Computed values

LAK predicts that Mo5Ti2Ta [P42/mmc] has a near-Fermi-level density of states (DOS, window half-width ≈ 0.4 eV) of 1.023 states/eV per atom.
r²SCAN+rVV10 predicts that Se substituting for Te (site 3 of 4) in Mo3VTe8 [P-6m2] (1 in 24) has a net spin magnetisation per cell of 3 Bohr magnetons and a max. atomic spin moment m_s of 1.226 Bohr magnetons.
r²SCAN+rVV10 gives VMnSe3 [Pm] (remark: doubtful: the average over energy may be far from the value at the Fermi level itself, and can even change the other way) a near-Fermi-level density of states (DOS, window half-width ≈ 0.4 eV) of 0.493 states/eV per atom.
HSE06 gives Zn2Ge2SbAs3 [C2] a formation energy per atom of -0.19 eV/atom.
r²SCAN predicts that the (100) surface of GeSi2 [P21/m] (11.0 Å film, hydrogen-capped) has a calculated VBM–CBM gap of 1.39 eV.
HISS predicts that Pb substituting for As (next to 6 Hf) in Hf3ZrBi2As2 [P3m1] (1 in 8) has a near-Fermi-level density of states (DOS, window half-width ≈ 0.4 eV) of 0.269 states/eV per atom.
r²SCAN+SOC gives Cs_Ba in BiPtBa [P-6m2] (1-in-8 replacement) a near-Fermi-level density of states (DOS, window half-width ≈ 0.4 eV) of 0.581 states/eV per atom.
PET-OMat-S (machine-learned potential) predicts that In4Cu4Pb3Mg3 [C2/m] has a formation energy per atom of 0.05 eV/atom.
LDA gives the (110) surface of Al3PAsSb [C2221] (11.0 Å thick film) a VBM depth below vacuum of 4.61 eV.
PBEsol+DMFT predicts that Bi_Co in CoS [P-3m1] (1-in-18 replacement) has a max. long-lived d moment (PM state) of 1.212 Bohr magnetons and a maximum short-time (τ = 0) d-shell moment of 1.745 Bohr magnetons.
EAM (force field) gives the (001) surface of Cu8AuNi2 [C2/m] (5.5 Å thick film) an E_surf of 1.84 J m⁻².
BEEF-vdW predicts that FePd7 [I4/mmm] has a near-Fermi-level density of states (DOS, window half-width ≈ 0.4 eV) of 1.087 states/eV per atom, a spin polarization near the Fermi level of -26.28 % and a max. atomic spin moment m_s of 3.267 Bohr magnetons.